BaSrMgRh in R3m; r2SCAN+rVV10; states at the Fermi level 0.66 per eV per atom
Mg5HfPd6 in Immm, no. 71; r²SCAN; states at the Fermi level 0.42 per eV per atom
Hf3NiIr2Al3 in P-62m; r²SCAN; states at the Fermi level 0.31 per eV per atom
ScAl3 in P63/mmc, no. 194; r²SCAN; states at the Fermi level 0.42 per eV per atom
BaCu4Ga4 in I4/m, no. 87; r²SCAN; states at the Fermi level 0.17 per eV per atom
ZrPd9Cu2 in P4/mmm; r²SCAN; states at the Fermi level 0.82 per eV per atom
Sr2NiPtIn4 in Amm2, no. 38; r²SCAN; states at the Fermi level 0.42 per eV per atom
A15 V3Pd in Pm-3n, no. 223; r²SCAN; states at the Fermi level 0.87 per eV per atom
Rh3In2Sn2 in R-3m, no. 166; r²SCAN; states at the Fermi level 0.25 per eV per atom
La4PTeS2 in P2/m, no. 10; r2SCAN+rVV10; states at the Fermi level 0.44 per eV per atom
Pt3AgB in R-3m, no. 166; r²SCAN; states at the Fermi level 0.40 per eV per atom
DyCoSi2 in Cmcm; r²SCAN; states at the Fermi level 0.44 per eV per atom